Calculated properties

1. WMoO6 [P21/m], P21/m order with 33% unlike pairs: DFT-LDA (remark: doubtful: it includes the strain energy of another functional's geometry) energy relative to the P21/m order with 0% unlike pairs -0.241 meV/atom